NO5Ta in P-1
functional: r2SCAN+rVV10
formation energy from the elements: -1.65 eV per atom

vanadium pentoxide in Pnma
functional: r2SCAN+rVV10
formation energy from the elements: -2.48 eV per atom
measured: V2O5 (Pmmn): formation enthalpy = -370.6 kcal/mol (298.15 K)

N5PrWZn3 in Pna21
functional: DFT (r2SCAN)
formation energy from the elements: -0.57 eV per atom

Al3C2N in R-3m
functional: DFT (r2SCAN)
formation energy from the elements: -0.32 eV per atom

CoMo3P4 in P-6m2
functional: r2SCAN+rVV10
formation energy from the elements: -0.63 eV per atom

Ag5In2La in Pm
functional: DFT (r2SCAN)
formation energy from the elements: -0.23 eV per atom

beryllium phosphide in P-421m
functional: DFT (r2SCAN)
formation energy from the elements: -0.33 eV per atom

BaHfTe2 in Cmcm
functional: DFT (r2SCAN)
formation energy from the elements: -1.43 eV per atom

CuFeO5V in Pnma
functional: DFT (r2SCAN)
formation energy from the elements: -1.81 eV per atom

Mn2Ga6P in P21212
functional: DFT (r2SCAN)
formation energy from the elements: -0.18 eV per atom

AlFeO6Rh2 in R3
functional: r2SCAN+U
formation energy from the elements: -1.69 eV per atom

GaAl3O6 in I41/amd
functional: DFT (r2SCAN)
formation energy from the elements: -3.00 eV per atom